Crystal & Space group & Functional & Remark & Formation energy [eV/atom] \\
\hline
trigonal In4GaAlAs6 & #156 & revTPSS & doubtful: it includes the strain energy of another functional's geometry & -0.2 \\
cubic Cu3Si4O12 & #204 & GGA-PBEsol & - & -1.9 \\
rhombohedral HgGaTe2 & #166 & GGA-PBEsol & - & -0.2 \\
Mn6InSn & P-6m2 & GGA-PBE & not the ground state & 0.2 \\
monoclinic InAlO3 & #8 & vdW-DF2 & - & -2.4 \\
Ti5CN4 & R-3m & GGA-PBE & - & -1.6 \\
cubic VGa3 & #223 & GGA-PBE & not the ground state; doubtful: it includes the strain energy of another functional's geometry & 0.1 \\
tetragonal LaLuY2O6 & #121 & r2SCAN meta-GGA & - & -3.5 \\